Calculated properties

Q: What does PBE0-D3(BJ) give for the gas-phase reaction [Y(nPr)3]2 → 2 Y(nPr)3 (remark: not checked against measurements)?
A: The dissociation enthalpy at 298 K is 197.9 kJ/mol and the reaction entropy at 298 K and 1 bar is 172 J/(mol K).